Computed values

LiBeN (P4/nmm, #129) by Slack's formula on r²SCAN's elastic constants → phonon thermal conductivity at room temperature (Slack model) 36.1 W m⁻¹ K⁻¹